Formula & Symmetry & System & Method & Remark & ΔE$_{sub}$ [eV] \\
\hline
Rb$_{3}$FeO$_{3}$ & C2/m & fluorine substituting for oxygen (5-fold site), 1 in every 12 substituted & r²SCAN+rVV10 & - & -0.87 \\
Sn$_{2}$GeSi$_{3}$N$_{8}$ & Cm & oxygen substituting for nitrogen (site 1 of 6), 1 in every 16 substituted & DFT (r2SCAN) & - & -1.55 \\
YSc$_{3}$Sb$_{4}$ & Cmmm & zirconium substituting for scandium (site 1 of 2), 1 in every 12 substituted & DFT (r2SCAN) & - & 0.64 \\
SiO2 & C2/m & Br substituting for O (site 4 of 8), 1 in 24 & r²SCAN+D3(BJ)-ATM & doubtful: it includes the strain energy of another functional's geometry & 5.92 \\
LiRuPb$_{2}$O$_{6}$ & P2$_{1}$/c & chlorine substituting for oxygen (site 3 of 3), 1 in every 24 substituted & DFT (r2SCAN) & - & 1.02 \\
Sc$_{3}$AlO & Pm$\bar{3}$m & zinc substituting for aluminum, 1 in every 8 substituted & PET-MAD-S 1.6 (machine-learned potential) & - & 0.42 \\
Hf$_{4}$PdCu & Cmmm & iron substituting for copper, 1 in every 6 substituted & r²SCAN+rVV10 & doubtful: it includes the strain energy of another functional's geometry & 0.79 \\
ZrTiPd2Cu2In2 & P-4m2 & Nb substituting for Zr, 1 in 4 & N12 & - & 1.17 \\
Pd3AuTe8 & C2/m & As substituting for Au, 1 in 4 & SevenNet-l3i5 (machine-learned potential) & - & 0.27 \\
TiTaC2 & P4mm & Pb substituting for Ta (site 1 of 3), 1 in 12 & DFT (r2SCAN) & - & 8.77 \\
TaPd & P4/nmm & Lu substituting for Pd, 1 in 16 & DFT (PBEsol) & - & 1.95 \\
Hg$_{3}$Se$_{2}$Te & Cc & antimony substituting for tellurium, 1 in every 6 substituted & hybrid DFT (HSE06) & doubtful: it includes the strain energy of another functional's geometry & 1.42 \\
CuAl2-type Ta$_{2}$Ni & I4/mcm & ruthenium substituting for nickel, 1 in every 8 substituted & DFT (PBEsol) & - & 0.30 \\
Ga4Al4NP7 & P1 & Cd substituting for Ga (site 1 of 4), 1 in 8 & r²SCAN+D4 & - & 1.77 \\
CaSnO3 & R-3 & Re substituting for Sn, 1 in 8 & DFT (r2SCAN) & doubtful & 1.49 \\
BaWO$_{4}$ & C2/c & germanium substituting for tungsten, 1 in every 4 substituted & DFT (PBEsol) & - & 7.10 \\